{"compound": "orthorhombic MgCd2Se2S", "space_group": "Cmc21, No. 36", "method": "r2SCAN's bands fitted to HSE06's (with spin-orbit coupling)", "band gap of the bands used, in HSE06 with spin-orbit coupling [eV]": 2.37}
{"compound": "perovskite SrBiO3", "system": "temperature: 300, bands: hse06, carriers: holes, doping: 19", "method": "r2SCAN's bands fitted to HSE06's (with spin-orbit coupling)", "band gap of the bands used, in HSE06 with spin-orbit coupling [eV]": 1.06}
{"compound": "zinc-blende BePo", "space_group": "F-43m, No. 216", "method": "r2SCAN's bands fitted to HSE06's (with spin-orbit coupling)", "band gap of the bands used, in HSE06 with spin-orbit coupling [eV]": 1.40}
{"compound": "monoclinic SbS2", "space_group": "C2/m, No. 12", "method": "r2SCAN's bands fitted to HSE06's (with spin-orbit coupling)", "band gap of the bands used, in HSE06 with spin-orbit coupling [eV]": 1.69}
{"compound": "hexagonal Ca3(BO3)P", "space_group": "P63/mmc, No. 194", "method": "r2SCAN's bands fitted to HSE06's (with spin-orbit coupling)", "band gap of the bands used, in HSE06 with spin-orbit coupling [eV]": 3.28}
{"compound": "LN-type ZnTiO3", "method": "r2SCAN's bands fitted to HSE06's (with spin-orbit coupling)", "band gap of the bands used, in HSE06 with spin-orbit coupling [eV]": 4.48}
{"compound": "CuAlTe2", "space_group": "I-42d", "system": "temperature: 600, bands: hse06, carriers: holes, doping: 19", "method": "r2SCAN's bands fitted to HSE06's (with spin-orbit coupling)", "band gap of the bands used, in HSE06 with spin-orbit coupling [eV]": 2.07}
{"compound": "orthorhombic strontium vanadium oxide (SrV2O6)", "space_group": "Pbcn, No. 60", "method": "r2SCAN's bands fitted to HSE06's (with spin-orbit coupling)", "band gap of the bands used, in HSE06 with spin-orbit coupling [eV]": 3.42}
{"compound": "monoclinic Cu2In2SiS6", "space_group": "Cc, No. 9", "method": "r2SCAN's bands fitted to HSE06's (with spin-orbit coupling)", "band gap of the bands used, in HSE06 with spin-orbit coupling [eV]": 1.69}
{"compound": "tetragonal Ga2SbP", "space_group": "I-42d, No. 122", "method": "r2SCAN's bands fitted to HSE06's (with spin-orbit coupling)", "band gap of the bands used, in HSE06 with spin-orbit coupling [eV]": 1.51}
{"compound": "β-GaO(OH)", "space_group": "Pmn21, No. 31", "method": "r2SCAN's bands fitted to HSE06's (with spin-orbit coupling)", "band gap of the bands used, in HSE06 with spin-orbit coupling [eV]": 5.19}
{"compound": "orthorhombic ZnGeN2", "space_group": "Pna21", "method": "r2SCAN's bands fitted to HSE06's (with spin-orbit coupling)", "band gap of the bands used, in HSE06 with spin-orbit coupling [eV]": 3.30}